Computed values

When SiBr₂N(CH₃)₂ adspecies on the Si termination of Mo₃Si(110) is calculated with rev-vdW-DF2, the shortest bond from adsorbate N to surface Si is 1.98 Å, the shortest bond from adsorbate Si to surface Mo is 2.49 Å, the shortest bond from adsorbate Si to surface Si is 2.65 Å, the shortest bond from adsorbate Br to surface Mo is 2.85 Å, the longest C-N bond length within the adsorbate is 1.49 Å and the N-Si bond length within the adsorbate is 1.91 Å. When electron-impact ion-pair formation from gas-phase ZrI₃ giving ZrI₂⁺ and I⁻ is calculated with PBE0-D3(BJ)//ωB97X-D3(BJ) (remark: not checked against measurements), the thermochemical threshold energy at 0 K is 7.73 eV. We ran ωB97M-V//ωB97X-D3(BJ) on the homogeneous gas reaction in which RhCl₃ and Al(C₂H₅)₃ swap ligands to yield Rh(C₂H₅)Cl₂ and Al(C₂H₅)₂Cl (remark: not checked against measurements; a ground state's spin is unsure) and found that its reaction enthalpy at 298 K is -204.0 kJ/mol, its Gibbs energy of reaction at 100 °C and 1 bar is -202.7 kJ/mol, its Gibbs energy of reaction at 200 °C and 1 bar is -203.2 kJ/mol, its Gibbs energy of reaction at 300 °C and 1 bar is -203.8 kJ/mol and its Gibbs energy of reaction at 400 °C and 1 bar is -204.5 kJ/mol. When the gas-phase dissociative ionization e⁻ + HfMeCl3 → HfMeCl2⁺ + Cl + 2 e⁻ is calculated with r2SCAN-D4//ωB97X-D3(BJ) (remark: not checked against measurements), the thermochemical threshold energy at 0 K is 12.67 eV. When V_O near the interface of orthorhombic Hf₀.₅Zr₀.₅O₂ with its (100) face on amorphous SiO₂ (within orthorhombic-phase Hf₀.₅Zr₀.₅O₂ at a distance of 0.3 Å from interface 1) is calculated with r2SCAN (remark: one site in one model; a metastable level in HSE06; the same calculation in HSE06 missed its lab check), the transition level above valence band of orthorhombic Hf0.5Zr0.5O2 (+2/+1) is 3.77 eV and the transition level above valence band of orthorhombic Hf0.5Zr0.5O2 (+1/0) is 2.31 eV. When a single Rh adatom at an Mg-substituted B-type step of Rh(111), with every second edge atom replaced by Mg is calculated with transition-state theory on RPBE with PBEsol's prefactor (remark: the same calculation in r2SCAN+rVV10 missed its lab check on barriers; the adatom is metastable, as it's lower once it enters or rearranges the surface; the added element's arrangement is assumed), the rate per path of hopping along the step's foot (25 °C) is 1.9 s⁻¹, the rate per path of hopping along the step's foot (100 °C) is 510 s⁻¹, the rate per path of hopping along the step's foot (250 °C) is 300000 s⁻¹ and the rate per path of hopping along the step's foot (400 °C) is 1e+07 s⁻¹. When the band of the bend of OH bonded to Si (2 modes per cell) at the reacting site after the step O-H* + SiMe3(NMe2) → O-SiMe3* + HNMe2 on 4H-SiC(0001), with one OH on each top Si atom (1.0 nm² cell) is calculated with PBEsol (remark: not checked against measurements; an idealized termination; the product may have lower forms), the infrared intensity (per cell, field normal to the surface) is 49 km/mol. When the Ge_Si-Coᵢ associate in elemental silicon (charge +1, spin 1, about C2v symmetry, nucleus: Si with 3 Si at 2.35 Å and 1 Ge at 2.39 Å, 4.58 Å from the atom with the most spin, mean of 2 alike) is calculated with r2SCAN on HSE06 geometries (remark: the isotropic part lacks core polarization), the isotropic ²⁹Si hyperfine coupling a is -4.19 MHz and the axial ²⁹Si hyperfine coupling b (A∥ = a + 2b) is -0.73 MHz. When WOCl₄(ads) → WOCl₃(ads) + Cl(ads) on the W(110) surface is calculated with RPBE//rev-vdW-DF2 (remark: it probably has a faster way to split; no saddle, as the path falls straight to the products; the top lies below the separated reactants or products), the energy of the proposed path's top above the adsorbed reactant is -0.11 eV and the energy of the proposed path's top relative to the gas-phase reactant is -2.81 eV. We ran rev-vdW-DF2 on SiH₂CH₃* → CH₃* + SiH₂* on Si-terminated C54-TiSi₂(111) (remark: this method missed its lab check) and found that its activation barrier from the adsorbed reactant is 0.85 eV. We ran ωB97X-D3(BJ) on vapor-phase SiCl₂ insertion into a bond of TaBr₅ producing Ta(SiBrCl₂)Br₄ (remark: the bond is only partly broken in the product) and found that its reaction entropy at 298 K and 1 bar is -177.4 J/(mol K) and its zero-point contribution to the reaction enthalpy is 6.2 kJ/mol. We ran r2SCAN on the V_Si–F complex in titanium monosilicide in Pnma (remark: not checked against measurements) and found that its log10 of the vacancies per host atom needed to trap half of the F (100 °C) is -49.2, its log10 of the vacancies per host atom needed to trap half of the F (400 °C) is -27.6 and its log10 of the vacancies per host atom needed to trap half of the F (800 °C) is -17.6. When the reactant complex of the gas-phase protolysis MoH2Cp2 + HCOOH → MoH2(HCOO)Cp + CpH (multiplicity = 1) is calculated with PBE0-D3(BJ)//ωB97X-D3(BJ) (remark: not checked against measurements), the enthalpy at 298 K relative to the separated reactants is -40.8 kJ/mol. When In_Ge in GeSi₃ in P-4m2 (chemically ordered alloy) is calculated with HSE06, the distance from the In atom to its nearest neighbour, Si (charge 0) is 2.51 Å, the displacement of the In atom from the lattice site (charge 0) is 0.04 Å, the distance from the In atom to its nearest neighbour, Si (charge -1) is 2.52 Å and the displacement of the In atom from the lattice site (charge -1) is 0.00 Å. When a single Rh atom on freestanding graphene containing a 21.8° tilt grain boundary composed of 5-7 rings is calculated with rev-vdW-DF2 on r2SCAN+rVV10 geometries (remark: not checked against measurements), the barrier to pass through the sheet from where it lands is 5.01 eV. When a freestanding (111)-oriented HfO₂ thin film 5 cation layers thick, cut from the ferroelectric orthorhombic Pca2_1 phase (c-axis polarization, per 45 Å² cell: 1 extra NH₂⁻ on the positive side, 1 extra H⁺ on the negative side) is calculated with r2SCAN+rVV10 (remark: not checked against measurements; sensitive to the arrangement of H; the k-mesh can miss a band edge), the electron affinity (from the bulk band edge, polarization's positive face) is 1.69 eV and the electron affinity (from the bulk band edge, polarization's negative face) is 1.54 eV. When Feᵢ in gallium mononitride (charge +3, spin 5/2, about C3v symmetry, nucleus: Ga with 4 N at 1.93 to 1.99 Å, 3.87 Å from the atom with the most spin, mean of 3 alike) is calculated with PBEsol on HSE06 geometries, the quadrupole coupling eQVzz/h of ⁶⁹Ga is 11.6 MHz and the net spin on the atom (in its Voronoi cell) is 0.002 electrons. When SrHg3 in P63/mmc (r2SCAN structure) is calculated with PBEsol, the ballistic conductance per area (across the (0001) plane) is 0.596 ×10¹⁵ S/m², the ballistic conductance per area (across the (10-10) plane) is 0.494 ×10¹⁵ S/m², the ballistic conductance per area (across the (11-20) plane) is 0.508 ×10¹⁵ S/m² and the ballistic conductance per area (across the (10-11) plane) is 0.564 ×10¹⁵ S/m². We ran ωB97X-D3(BJ) on gaseous GaMe2(CH2Ph)⁺ (doublet, cation of: (benzyl)dimethylgallium) and found that its Hirshfeld charge on the Ga atom is 0.61 e, its Hirshfeld charge on each methyl ligand is -0.04 e, its Hirshfeld charge on the benzyl ligand is 0.48 e, its Hirshfeld spin population on the Ga atom is 0.10, its Hirshfeld spin population on each methyl ligand is 0.02 and its Hirshfeld spin population on the benzyl ligand is 0.85. We ran ωB97M-V//ωB97X-D3(BJ) on the gas-phase dissociative electron attachment e⁻ + Ti(MeCp)I3 → TiI3⁻ + MeCp (remark: not checked against measurements; far from the other functionals) and found that its thermochemical threshold energy at 0 K is 0.33 eV. When the pre-reactive complex for the protonolysis reaction BCl₃ + HCOOH → BCl₂OCHO + HCl in the gas phase (multiplicity = 1) is calculated with ωB97X-D3(BJ), the B-Cl distance (bond that the reaction breaks) is 1.87 Å, the B-Cl Mayer bond order (bond that the reaction breaks) is 1.03, the H-O distance (bond that the reaction breaks) is 1.00 Å, the H-O Mayer bond order (bond that the reaction breaks) is 0.84, the B-O distance (bond that the reaction forms) is 1.58 Å and the B-O Mayer bond order (bond that the reaction forms) is 0.74. When Ru₃₀Al₄₅O₂₅ in amorphous form (melt-quench model) is calculated with PBEsol (remark: its elements have begun to separate, so it may depend on the cell's size; a learned potential made the glass), the density of states at the Fermi level is 0.43 states/(eV atom). When the gas-phase reaction Ta(NtBu)(NEtMe)3 + NH3 → Ta(NtBu)(NH2)(NEtMe)2 + HNEtMe is calculated with PBE0-D3(BJ) (remark: not checked against measurements), the reaction enthalpy at 298 K is 7.0 kJ/mol and the reaction entropy at 298 K and 1 bar is 46 J/(mol K). When RhBaGe₃ in I4mm (r²SCAN geometry) is calculated with r2SCAN + spin-orbit coupling, the mean Fermi velocity is 6.35 ×10⁵ m/s.